Simulation summary

## Pb2ZrNbO6 (P4/mmm), -2.25% strain along the [001] axis, no transverse cell relaxation
PBE results
mean distance to the nearest neighbour: 2.204 Å
shortest distance from Pb to its first shell of neighbours: 2.893 Å
longest distance from Pb to its first shell of neighbours: 2.925 Å

## NbO2, sheet, -0.5% biaxial strain in its plane
PBE results
mean distance to the nearest neighbour: 2.077 Å
height between the outermost atoms: 2.360 Å
shortest distance from Nb to its first shell of neighbours: 2.077 Å
longest distance from Nb to its first shell of neighbours: 2.077 Å

## Ni3Al2Sb2 (Cm), shear strain of +2.4% between the [001] and [010] directions
PBE results
mean distance to the nearest neighbour: 2.496 Å
shortest distance from Al to its first shell of neighbours: 2.458 Å
longest distance from Al to its first shell of neighbours: 3.185 Å

## NiPdSi (F-43m), constrained to the PtPdSi lattice
PBE results
mean distance to the nearest neighbour: 2.482 Å
mean distance from the Ni site to its 4 nearest neighbours: 2.482 Å

## Fe7Co4Ni3 (P4mm), shear strain of +2.25% between the [110] and [001] directions
PBEsol results
mean distance to the nearest neighbour: 2.397 Å
shortest distance from Ni to its first shell of neighbours: 2.380 Å
longest distance from Ni to its first shell of neighbours: 2.862 Å

## Ga2S3 (R-3c)
PBEsol results
remark: doubtful
mean distance to the nearest neighbour: 2.383 Å

## Ta4NbCr3C4 (Pm), shear strain of +3.6% between the [001] and [010] directions
r2SCAN results
mean distance to the nearest neighbour: 2.055 Å
shortest distance from Cr to its first shell of neighbours: 1.990 Å
longest distance from Cr to its first shell of neighbours: 2.057 Å

## indium(III) phosphide, (001)-plane biaxial strain: +1%, cell clamped out of plane
PBE results
mean distance to the nearest neighbour: 2.598 Å
shortest distance from P to its first shell of neighbours: 2.598 Å
longest distance from P to its first shell of neighbours: 2.598 Å

## Ti2NbRu4Al (R-3m), (11-20)-plane biaxial strain: +1.6%, cell clamped out of plane
PBE results
mean distance to the nearest neighbour: 2.666 Å
shortest distance from Nb to its first shell of neighbours: 2.683 Å
longest distance from Nb to its first shell of neighbours: 2.709 Å

## monoclinic hafnia (P2_1/c), +2% strain along the [010] axis, no transverse cell relaxation
PBE results
mean distance to the nearest neighbour: 2.107 Å
shortest distance from O to its first shell of neighbours: 2.072 Å

## HfSiC2 (P3m1), +2% strain along the [0001] axis, no transverse cell relaxation
PBEsol results
mean distance to the nearest neighbour: 1.959 Å
shortest distance from Hf to its first shell of neighbours: 2.084 Å
longest distance from Hf to its first shell of neighbours: 2.248 Å

## TaNbO5 (P2_1/m), shear strain of +0.75% between the [001] and [010] directions
PBEsol results
mean distance to the nearest neighbour: 1.888 Å
shortest distance from O to its first shell of neighbours: 1.799 Å
longest distance from O to its first shell of neighbours: 2.194 Å